{"formula": "cubic RbEuIrH6", "sg": "F-43m", "xc": "r2SCAN", "bulk-to-shear modulus ratio": 2.36, "longitudinal wave velocity [km s⁻¹]": 3.10, "vt [km s⁻¹]": 1.61, "average acoustic velocity [km s⁻¹]": 1.80, "Debye characteristic temperature [K]": 225, "minimum lattice contribution to the thermal conductivity [W/m-K]": 0.62}
{"formula": "cubic Ce3InC", "sg": "Pm-3m", "xc": "r2SCAN", "remark": "metallic, and in good metals electrons carry most of the heat", "bulk-to-shear modulus ratio": 1.24, "longitudinal wave velocity [km s⁻¹]": 4.08, "vt [km s⁻¹]": 2.54, "average acoustic velocity [km s⁻¹]": 2.80, "Debye characteristic temperature [K]": 283, "minimum lattice contribution to the thermal conductivity [W/m-K]": 0.59}